{"compound": "orthorhombic VHf₂Si₂Ge", "space_group": "Cmmm", "method": "optB86b-vdW", "DOS near EF (about ±0.4 eV) [states/eV per atom]": 0.753}
{"compound": "trigonal Ti₂WC₂Si", "space_group": "P3m1", "method": "HSE06", "DOS near EF (about ±0.4 eV) [states/eV per atom]": 0.310}